Computed values

With DFT (r2SCAN), we obtain for VNiSn half-Heusler alloy a density of 7.49 g/cc, an E_coh per atom of 4.32 eV per atom and a density of states at the Fermi energy of 0.921 per eV per atom.

Calculations on CaTc₂ (space group P6₃/mmc, hexagonal) with DFT (r2SCAN) yield a density of 7.18 g/cc, an E_coh per atom of 4.63 eV per atom and a density of states at the Fermi energy of 0.782 per eV per atom.

With DFT (PBE), we obtain for RbNaFe₂O₄ (space group Pc, monoclinic) a maximum on-site magnetic moment of 3.19 μ_B, a volume magnetization μ0M of 0.00 T and a min(E_non-FM) − EFM of -651.6 meV per magnetic atom.

Calculations on lithium tetrahydridogallate (space group Cc, monoclinic) with DFT (r2SCAN) yield a shear modulus G of 2.9 GPa and an elastic modulus of 7 GPa.